DFT results

Formula, Space group, Theory, Result
tetragonal SrAu8Zn4, #139, r2SCAN, ε′(633 nm) -20; imaginary permittivity ε″ at 633 nm 15
monoclinic KNa2LiFe2Ti2Si8O24, #9, r²SCAN+U, mean Bader effective charge Q_B of K 0.90 e; mean Bader effective charge Q_B of Na 0.90 e; mean Bader effective charge Q_B of Li 0.90 e; mean Bader effective charge Q_B of Fe 1.51 e; mean Bader effective charge Q_B of Ti 2.37 e; mean Bader effective charge Q_B of Si 3.33 e
monoclinic K4AmO4, #12, r2SCAN, mean Bader effective charge Q_B of K 0.78 e; mean Bader effective charge Q_B of Am 2.22 e; mean Bader effective charge Q_B of O -1.34 e
cubic Nb3Al3C, #227, r2SCAN, ⟨V_Bader⟩(Nb) 15.4 Å³; ⟨V_Bader⟩(Al) 15.0 Å³; ⟨V_Bader⟩(C) 11.5 Å³